Task: estimate the MACE-MPA-0 (machine-learned potential) result for a Co-for-Pt substitution (Co(Pt)) (site 5 of 6) in monoclinic Pt6Pd4Si5 (C2) (1 out of 12).
Answer: substitution energy 0.83 eV

Q: What does GGA-PBEsol give for monoclinic Ga5P3As2 (Cm)?
A: The longitudinal speed of sound in a polycrystal is 5.554 km/s, the transverse speed of sound in a polycrystal is 3.242 km/s and the elastic Debye temperature is 387.6 K.

Q: What does HSE give for the (100) surface of orthorhombic Ba5Se4Te (Immm) (thickness t = 4.7 Å)?
A: The calculated band gap is 3.08 eV.

Task: estimate the GGA-PBEsol result for an In-for-Sn substitution (In(Sn)) (next to 6 Ag and 6 Sn) in trigonal Pd4Ag5Sn3 (P3m1) (1 out of 12).
Answer: density of states within about 0.4 eV of the Fermi level 0.372 states/eV per atom